First-principles data

| formula | space group | system | theory | remark | total spin moment per cell [μ_B] | highest spin magnetic moment among all atomic sites [μ_B] |
|---|---|---|---|---|---|---|
| LiSr3TaO6 | R-3c, No. 167 | Cd(Li) defect, 1 of 4 replaced | DFT-PBEsol | - | 0.999 | 0.201 |
| W2Mo3S9Se | - | N(S) defect (site 8 of 9) in a sheet, dopant: N, 5.56% | DFT (r2SCAN) | doubtful | 0.333 | 0.075 |